Calculated properties

Task: estimate the HSE result for C on O's site next to Mg on Zr's site in monoclinic ZrO2 in P21/c (charge +1, spin 1/2, on the O site with 3 Zr at a mean 2.09 Å, about C1 symmetry, nucleus: Zr with 7 O at 2.10 to 2.20 Å, 3.36 Å from the atom with the most spin) (remark: this charge is never the stable one; the isotropic part is numerically unsure by about 3 MHz; the isotropic part lacks core polarization).
Answer: a$_{iso}$(⁹¹Zr) -9.23 MHz